DFT results

formula, symmetry, functional, electronic density of states near the Fermi level (within about 0.4 eV) [states/eV per atom], excess enthalpy over a mechanical mixture of Cmmm Nb5Au and Cmmm Ta5Au [meV atom⁻¹]
orthorhombic Ta4NbAu, Amm2, DFT (PBEsol), 0.874, -7.081